Q: What does r²SCAN+rVV10 give for the reaction Zn(CH3)2(g) → ZnCH3* + CH3* (dissociative adsorption; ZnCH3 goes to the As atom and CH3 to the In atom) at two bonded surface atoms (bare In and bare As) on adsorbate-free InAs(110) (1.57 nm² supercell)?
A: The formed Zn-As bond length in the final state (FS) is 2.32 angstrom and the formed C-In bond length in the final state (FS) is 2.17 angstrom.